At the HSE06 level, ScO2 (C2/m) shows an optical dielectric constant of 4.08, an optical index n of 2.02, a birefringence Δn of 0.173, a reflectivity below the band gap of 0.114 and an αel of 3.82 Å³ per formula unit.
At the r2SCAN and r2SCAN+rVV10 level, K2NaAlAs2 (#72) shows an optical dielectric constant of 5.73, an ε_ionic of 4.38, an optical index n of 2.39, a birefringence Δn of 0.299, a reflectivity below the band gap of 0.169 and an αel of 23.3 Å³ per formula unit.
According to HSE06, KFeMo2O8 (#164) has an optical dielectric constant of 3.35, an optical index n of 1.83, a birefringence Δn of 0.107, a reflectivity below the band gap of 0.086 and an αel of 20.8 Å³ per formula unit.
According to r2SCAN, SnGe2O4 (#135) has an optical dielectric constant of 4.54, an ε_ionic of 8.38, an optical index n of 2.13, a birefringence Δn of 0.068, a reflectivity below the band gap of 0.130 and an αel of 13.6 Å³ per formula unit.
According to r2SCAN, strontium molybdate (#63) has an optical dielectric constant of 3.07, an ε_ionic of 3.84, an optical index n of 1.75, a birefringence Δn of 0.076, a reflectivity below the band gap of 0.075 and an αel of 9.69 Å³ per formula unit. Experiment gives SrMoO4 (I41/a) a refractive index of 1.91 (at 589 nm).
According to HSE06, MnNbO3F (P21/m) has an optical dielectric constant of 3.76, an optical index n of 1.94, a birefringence Δn of 0.138, a reflectivity below the band gap of 0.102 and an αel of 8.85 Å³ per formula unit.
According to r2SCAN and r2SCAN+rVV10, tetragonal rubidium hexabromotellurate has an optical dielectric constant of 3.96, an ε_ionic of 3.87, an optical index n of 1.99, a birefringence Δn of 0.012, a reflectivity below the band gap of 0.110 and an αel of 36.4 Å³ per formula unit.
According to HSE06, SrSnTa2O7 (I-4m2) has an optical dielectric constant of 4.66, an optical index n of 2.16, a birefringence Δn of 0.047, a reflectivity below the band gap of 0.134 and an αel of 21.4 Å³ per formula unit.
According to r2SCAN, SrMgGe (#62) has an optical dielectric constant of 16.1, an ε_ionic of 11.9, an optical index n of 4.01, a birefringence Δn of 0.329, a reflectivity below the band gap of 0.361 and an αel of 15.4 Å³ per formula unit.
According to r2SCAN, SrAu2F8 (#97) has an optical dielectric constant of 2.41, an ε_ionic of 1.95, an optical index n of 1.55, a birefringence Δn of 0.048, a reflectivity below the band gap of 0.047 and an αel of 13.9 Å³ per formula unit.
At the r2SCAN level, MgBe2S3 (#9) shows an optical dielectric constant of 4.55, an ε_ionic of 2.79, an optical index n of 2.13, a birefringence Δn of 0.006, a reflectivity below the band gap of 0.131 and an αel of 13.1 Å³ per formula unit.
At the r2SCAN level, CaSiTeO6 (P312) shows an optical dielectric constant of 3.22, an ε_ionic of 5.65, an optical index n of 1.79, a birefringence Δn of 0.155, a reflectivity below the band gap of 0.081 and an αel of 10.8 Å³ per formula unit.